First-principles data

RPBE//rev-vdW-DF2 run on surface reaction NH3* → NH2* + H* on the (211) face of iridium at an initial methylcyclopentadienyl (MeCp) coverage of 1.6 nm⁻², surface cell area 1.82 nm² (remark: the clean surface's cell may differ in width) finished: transition-state destabilisation relative to the clean surface, both energies referenced to the gas (positive = less stable) = 0.29 eV
r2SCAN on HSE06 geometries run on alpha-alumina, complex formed by La incorporated on the Al sublattice and a vacant O site (LaAl–VO), charge +1, spin 1/2, about C1 symmetry, nucleus: O with 4 Al at 1.92 to 2.00 Å, 4.25 Å from the atom with the most spin (remark: in a test radical the isotropic part was over 25% off the all-electron value) finished: isotropic ¹⁷O HFCC = -19.2 MHz, ¹⁷O anisotropic hfi parameter (A∥ − a)/2 = -2.97 MHz
harmonic transition-state theory on optB88-vdW//rev-vdW-DF2 run on surface reaction (CH3)2NNH2* → CH3N(CH2)NH2* + H* on the (0001) face of ruthenium at an initial methylcyclopentadienyl (MeCp) coverage of 1.9 nm⁻², surface cell area 1.59 nm² (remark: the same calculation in rev-vdW-DF2 missed its lab check on clean surfaces' barriers; any barrier to entering the layer is left out; may be too fast, as any rise to the separated fragments isn't counted) finished: log₁₀ of the reaction probability per gas-surface collision at 300 °C, without blocking by the layer = -0.1
HSE run on 4H-silicon carbide, interstitial Ru (Ru_i), 4H polytype, charge +1, spin 1/2, about Cs symmetry, nucleus: Si with 4 C at 1.78 to 2.01 Å and 1 Ru at 2.17 Å, 2.17 Å from the atom with the most spin, mean of 2 alike finished: site spin magnetisation (Voronoi-cell integration) = 0.034 electrons, p-projected spin magnetization within the atom's PAW sphere = 0.018 electrons
HSE06 on r2SCAN geometries run on amorphous indium gallium oxide with an atomic In:Ga ratio of 1:2, O atom (bonded to 1 In and 2 Ga; to 1 In and 3 Ga without the defect; 1.79 Å from the defect) at an O vacancy (charge +2; the missing O was bonded to 3 Ga; nearest metals Ga at 1.8 Å, Ga at 2.1 Å, Ga at 2.8 Å, In at 3.1 Å and Ga at 3.5 Å) (remark: such values missed their lab check; a learned potential made the glass) finished: ¹⁷O NMR quadrupolar coupling parameter C_Q = 4.61 MHz
HSE06 on r2SCAN geometries run on amorphous indium gallium oxide with an atomic In:Ga ratio of 1:1, O atom (bonded to 3 Ga at 1.82 to 2.10 Å), undefected host, quenched structure no. 6 (remark: such values missed their lab check; a learned potential made the glass) finished: ¹⁷O NMR quadrupolar coupling parameter C_Q = 5.36 MHz
HSE06 on r2SCAN+rVV10 geometries run on magnesium and tungsten co-doped tetragonal-phase ZrO2 (P42/nmc), at 3.12% and 3.12% of cation sites, respectively, unstressed, disorder represented by a single Zr30MgWO64 quasirandom cell (remark: not checked against measurements) finished: calculated energy gap (counting any defect levels) = 4.48 eV
r2SCAN+rVV10 run on HfF4(100) with one added HfF4 unit, reaction Hf(C2H5)3* + F* + Zn(C2H5)2(g) → Hf(C2H5)4* + ZnF(C2H5)(g) at the added Hf atom (originally bonded to 6 F), 1.52 nm² surface cell (remark: not checked against measurements) finished: reaction energy of the ligand's uptake = 1.82 eV
r²SCAN run on amorphous oxide with a metal composition of In:Ga:Zn = 3:2:1, In atom (bonded to 5 O; 3.73 Å from the defect) at an O vacancy holding one H (charge +1; as H on metal; the missing O was bonded to 1 In and 2 Ga; nearest metals Ga at 1.7 Å, Ga at 2.1 Å, In at 2.5 Å, Ga at 3.0 Å and Zn at 3.6 Å) (remark: not checked against measurements; a learned potential made the glass; without the cell's charged background, about 0.2 eV higher per unit of positive charge; with the core hole its sign may differ) finished: In 1s binding energy shift without final-state effects, relative to the In average in the defect-free film = -0.08 eV, In 1s binding energy shift without final-state effects, relative to the same atom in the absence of the defect = -0.20 eV
LAK on r2SCAN geometries run on amorphous gallium zinc oxide with an atomic Ga:Zn ratio of 5:1, O atom (bonded to 2 Ga; to 2 Ga and 1 Zn without the defect; 3.59 Å from the defect) at an O vacancy (charge 0; the missing O was bonded to 2 Ga and 1 Zn; nearest metals Ga at 1.4 Å, Ga at 1.6 Å, Zn at 2.3 Å, Ga at 2.8 Å and Ga at 3.2 Å) (remark: such values missed their lab check; a learned potential made the glass) finished: ¹⁷O NMR quadrupolar coupling parameter C_Q = -4.44 MHz
transition-state theory on PBE0-D3(BJ) on r2SCAN+rVV10 geometries run on silicon-rich a-SiN:H ([H] = 13 at.%, cell composition Si52N56H16), one Ar atom (remark: not checked against measurements; the glass is a bond-switching model; uncertain by an order of magnitude or more; a real film may be far more permeable) finished: log₁₀[P/(mol m⁻¹ s⁻¹ Pa⁻¹)] for the dilute gas at 25 °C, 5-cell median = -102.2, log₁₀[P/(mol m⁻¹ s⁻¹ Pa⁻¹)] for the dilute gas at 200 °C, 5-cell median = -69.7, log₁₀[P/(mol m⁻¹ s⁻¹ Pa⁻¹)] for the dilute gas at 400 °C, 5-cell median = -53.2
GGA-PBEsol run on hydroxylated monoclinic HfO2(-111), with 2.3 terminal OH and 2.3 bridging OH per nm², band of the Hf-N stretch of NH bonded to C and Hf (mixed with the skeletal bend at C bonded to two C and N; skeletal bend at Hf bonded to N and six O; the lower in wavenumber of 2 such; one mode per cell) at the reacting site after the step OH* + aniline → NHPh* + H2O, 1.3 nm² cell (remark: not checked against measurements; the product may have lower forms; less sure, as it couples to atoms that were held) finished: integrated IR absorption intensity per cell, polarised along the surface normal = 4.1 km/mol
r²SCAN run on amorphous oxide with a metal composition of In:Ga:Zn = 3:1:1, O atom (bonded to 3 In and 1 Ga; 3.06 Å from the defect) at an O vacancy (charge 0; the missing O was bonded to 3 In; nearest metals In at 1.7 Å, In at 1.9 Å, In at 2.0 Å, In at 3.6 Å and Zn at 3.7 Å) (remark: not checked against measurements; a learned potential made the glass; with the core hole its sign may differ) finished: O 1s binding energy shift without final-state effects, relative to the O average in the defect-free film = 0.41 eV, O 1s binding energy shift without final-state effects, relative to the same atom in the absence of the defect = 0.15 eV
binary-encounter-Bethe (BEB) theory on G0W0 levels//ωB97X-D3(BJ) run on gaseous MoCl2(PMe3)2, name: dichlorobis(trimethylphosphine)molybdenum (remark: not checked against measurements; a ground state's spin is unsure) finished: peak electron-impact TICS = 42.9 Å², E(σ_max) for electron-impact ionization = 65 eV
DD-PBE0 on r2SCAN geometries run on interstitial Rh atom in amorphous hydrogenated silicon carbonitride, a-SiCN:H, containing 21 at.% H, charge state 0, averaged over the lowest-energy site in each cell (remark: not checked against measurements; the glass is a bond-switching model; the guest binds to a flaw of the glass in some cells; the glass settled further in some cells) finished: insertion energy relative to an isolated Rh atom = -4.37 eV
r2SCAN+rVV10 run on amorphous SiO2 with 1.4 × 10¹⁴ free OH groups/cm², etch step (*O)SiF3 + HCl(g) → *OH + SiClF3(g) (HCl breaking the last Si-O back bond; once the site has reacted with 2 HF), scission of the 1.59 Å bond at the Si with starting bonds Si-F 1.56, 1.57, 1.58 Å and Si-O 1.59 Å, in-plane cell area 1.45 nm² (remark: one patch of a glass that a learned potential made; one site of one small amorphous model; the surface is metastable, as it has a lower form) finished: Si-Cl distance at the transition state (a bond that the reaction forms) = 2.56 Å, O-H distance at the transition state (a bond that the reaction forms) = 1.07 Å, scissile Cl–H bond length in the transition structure = 1.74 Å, scissile Si–O bond length in the transition structure = 1.73 Å, lower-bound value of the transition structure's imaginary frequency = 219 cm^-1
r²SCAN run on 3C-SiC (F-43m) with Tl on 6.25% of the C sites (3.0×10²¹ cm⁻³), periodic array of neutral dopants, at the undoped r2SCAN lattice, no spin-orbit coupling (remark: not checked against measurements; the valence band edge is ill-defined) finished: calculated band centre of the minority-spin Tl p impurity band in the band gap above the VBM = 1.51 eV, calculated bottom of the Tl p in-gap level in the minority-spin channel, referenced to the valence band maximum = 0.99 eV, calculated top of the minority-spin Tl p level in the gap above the valence band edge = 1.99 eV, occupancy of the minority-spin in-gap Tl p level = 78 %, fraction of the minority-spin Tl p in-gap state localized on Tl = 30 %
LAK on r2SCAN geometries run on amorphous indium gallium oxide with an atomic In:Ga ratio of 1:5, Ga atom (bonded to 4 O; 3.00 Å from the defect) at interstitial H (charge -1; as H on metal; nearest metals Ga at 1.5 Å, Ga at 3.0 Å, Ga at 3.0 Å, Ga at 3.2 Å and Ga at 3.3 Å) (remark: such values missed their lab check; a learned potential made the glass; usually not the lowest form at this charge; the sign means little, as η is near 1) finished: ⁷¹Ga quadrupole coupling constant (C_Q) = 14.6 MHz
ωB97M-V//ωB97X-D3(BJ) run on gas-phase dissociation Pt(MeCp)Me2(NH2)⁺ → Pt(MeCp)Me2 + NH2⁺ (remark: not checked against measurements) finished: D(0 K) = 6.34 eV
optB88-vdW//rev-vdW-DF2 run on Si3H8(ads) → SiH3SiH2SiH2(ads) + H(ads) on acac-precovered (1.9 nm⁻²) Ni/Si-terminated NiSi(111), 1.54 nm² cell, acac: acetylacetonate (remark: the same calculation in rev-vdW-DF2 missed its lab check on clean surfaces' barriers; an adsorbed state may be short-lived) finished: forward activation barrier from the adsorbed reactant = 0.41 eV
HSE run on tetragonal strontium titanate (I4/mcm), Ag incorporated on the Ti sublattice (AgTi), charge -1, spin 1, about C1 symmetry, nucleus: O with 1 Ti at 1.88 Å, 1 Ag at 2.08 Å and 4 Sr at 2.59 to 2.92 Å, 2.08 Å from the atom with the most spin, mean of 3 alike (remark: some of the distortion may be the host's own) finished: principal component of A(¹⁷O) with the smallest absolute value = -25.2 MHz, ¹⁷O HFC principal value Aii (second largest in magnitude) = -25.3 MHz, ¹⁷O principal hyperfine coupling constant (largest in magnitude) = -69.2 MHz, core-polarization contribution to the ¹⁷O isotropic hyperfine coupling constant = 12.1 MHz
RPBE//rev-vdW-DF2 run on CH3OH* dissociation to CH2OH* + H* over Si-terminated HfSi(210) (lattice constants b < c < a) (remark: not checked against measurements) finished: energy of reaction with all species adsorbed separately = 0.92 eV
PBEsol (partly with r2SCAN force constants) + T-matrix and Boltzmann transport run on zinc blende gallium antimonide, vacancy on the Ga sublattice, charge state -3, free-carrier scattering neglected, defect concentration 1 × 10²⁰ cm⁻³ (remark: the same calculation in r2SCAN missed its lab check on dopants that give free carriers; the defect's scattering is probably a little low; from a small supercell, whose images affect the defect strongly; the host's gap nearly or wholly closes in this functional; a lower structure may have been missed; this charge state may not be the stable one) finished: κL at 200 K = 14.1 W/m·K, κL at 400 K = 8.82 W/m·K, κL at 600 K = 6.45 W/m·K
B3LYP-D4/C-PCM run on aqueous-phase attack of the HF2⁻ ion that cleaves the Si–N bond of Si(OH)3-NHSiH3 (a cluster representing silicon nitride), associative pathway, 6 additional explicit waters, etchant concentration 1 mol/L (remark: this method missed its lab check; ωB97M-V's Si-N barriers are far below those from measured etch rates) finished: Gibbs free energy rise ΔG (25 °C, between the two barrier-defining points of ωB97M-V) = 49.0 kJ/mol
r2SCAN+rVV10 run on bare Mo(110) surface, band of the torsion of CH3 bonded to three Mo (mixed with the rock of CH3 bonded to three Mo; one mode per cell) at the reacting site after the step AlMe3 → AlMe2* + Me*, cell area 1.1 nm² (remark: the product may have lower forms) finished: portion of the band attributable to the stated motion = 74 %
GGA-PBEsol run on tantalum carbide (TaC) (Fm-3m), random distribution of Cu on the Ta sublattice, c = 2.9/100 per lattice site, or 6% relative to Ta sites only finished: shortest Cu–Cu distance = 2.63 Å, shortest Cu–Ta distance = 2.77 Å, shortest Cu–C distance = 1.97 Å, shortest Ta–Ta distance = 3.03 Å, shortest Ta–C distance = 2.14 Å, shortest C–C distance = 3.02 Å
TASK run on single oxygen vacancy flanked by 2 N that substitute for 2 O, near the interface of amorphous SiO2 on amorphous InGaZnO4, 6.4 Å into the a-InGaZnO4 from interface 1 (remark: one site in one model; the defect moves or rebonds away from this site; a nearby site is lower; a lower state of another sort isn't counted; includes a wider rearrangement of the stack; an unsure charge correction; the same calculation in HSE06 missed its lab check) finished: Et − Ev (+6/0), a-InGaZnO4 = 1.18 eV, Et − Ev (+5/0), a-InGaZnO4 = 1.13 eV
rev-vdW-DF2//r2SCAN+rVV10 run on Si0.5Ge0.5(100) with Si–OH and Ge–H on each Si–Ge dimer, placed on alternate sides of the dimer row, reaction O-H* + InMe3 → O-InMe2* + CH4 (first ligand exchange), 1.22 nm² surface cell (remark: not checked against measurements; one random arrangement of the alloy) finished: adsorption energy before reaction (negative if bound) = -0.87 eV, energy of reaction between isolated reactants and isolated products = -1.52 eV, energy of the adsorbed products relative to the separated reactants, before desorption = -1.55 eV, desorption energy of the gas-phase product = 0.03 eV
r2SCAN with half a core hole run on amorphous indium gallium oxide with an atomic In:Ga ratio of 2:1, O atom (neighbours Ga at 2.03 Å (which has 6 O), Ga at 2.03 Å (5 O), In at 2.21 Å (6 O), In at 2.21 Å (6 O)), sample 2, generated by quenching, no defect introduced, smeared by 1 eV, energy axis anchored to the peak position measured for ZnO (remark: not checked against measurements; a learned potential made the glass) finished: O K-edge XANES peak height (absolute cross section, peak 1 of 3) = 1.14 Mb, O K-edge XAS peak cross-section (peak 2 of 3) = 1.06 Mb, O K-edge XANES intensity at the top of peak 3 of 3 (as a cross section) = 1.10 Mb
DD-PBE0 on HSE06 geometries run on wurtzite aluminum nitride (P6_3mc), complex formed by S incorporated on the N sublattice and Zr incorporated on the Al sublattice (SN–ZrAl), charge -1, spin 1/2, about C1 symmetry, nucleus: S with 3 Al at 2.18 to 2.19 Å and 1 Zr at 2.42 Å, part of the defect, 2.42 Å from the atom with the most spin (remark: the ground state is unsure; the isotropic part lacks core polarization) finished: A_iso(³³S) = -10.6 MHz, b(³³S) [A∥ = a + 2b] = -0.34 MHz
HSE06 at r2SCAN's lattice run on zinc-blende GaP (F-43m), interstitial H, charge +1, C3v symmetry, local vibrational mode: the highest of 4, mainly a stretch of P-H (remark: rough, as the stretch pulls hard on its neighbours) finished: harmonic mode frequency ω (64-site supercell, Brillouin zone sampled at one point) = 2457 cm^-1
r2SCAN+rVV10 with HSE06 band edges run on Mg3CdTe4 (P-43m), Si on Te's site, an ordered alloy (remark: spin-orbit coupling matters here, and is left out; a charge may not be stable; an unsure finite-size correction; the host's gap may be too narrow) finished: trap level Et − Ev (+4/+2) = 0.22 eV, trap depth Ec − Et (+4/+2) = 2.54 eV